Simulation summary

Formula, Method, Result
Fm-3m Cu(111) on I41/amd HfSiO4(100), r2SCAN+rVV10, shortest distance across the interface 1.98 Å; dipole-induced potential shift at the interface 0.339 eV
Ir(100) on top of SrO(100), r2SCAN+rVV10, shortest distance across the interface 1.98 Å; dipole-induced potential shift at the interface 2.82 eV
Ti₂GaN(0001) on top of Ag₂SO₄(001), r2SCAN+rVV10, shortest distance across the interface 2.21 Å; dipole-induced potential shift at the interface 0.841 eV
Pt(100) on top of hexagonal GaN(101̄0), r2SCAN+rVV10, shortest distance across the interface 2.06 Å; dipole-induced potential shift at the interface 0.677 eV
"Ru₅Si₃(010) on top of Ge(100), lattice match 2", r2SCAN+rVV10, shortest distance across the interface 2.34 Å; dipole-induced potential shift at the interface -0.0983 eV
Pt₃Si(110) on top of BeS(110), r2SCAN+rVV10, shortest distance across the interface 2.32 Å; dipole-induced potential shift at the interface 0.560 eV
Au(100) on top of Sn₂S₃(001), r2SCAN+rVV10, shortest distance across the interface 2.39 Å; dipole-induced potential shift at the interface 0.356 eV
"YCu₅(0001) on top of Mg₃Sb₂(011̄1), lattice match 2", r2SCAN+rVV10, shortest distance across the interface 2.64 Å; dipole-induced potential shift at the interface -0.562 eV
Ti(101̄0) on top of CaCrO₄(100), r2SCAN+rVV10, shortest distance across the interface 1.86 Å; dipole-induced potential shift at the interface -1.38 eV
Sb(0001) on top of CdF₂(111), r2SCAN+rVV10, shortest distance across the interface 2.88 Å; dipole-induced potential shift at the interface -0.607 eV
MgAg(100) on top of MgO(100), r2SCAN+rVV10, shortest distance across the interface 2.62 Å; dipole-induced potential shift at the interface 1.13 eV
"V₈N(100) on top of GaSb(100), lattice match 2", r2SCAN+rVV10, shortest distance across the interface 2.51 Å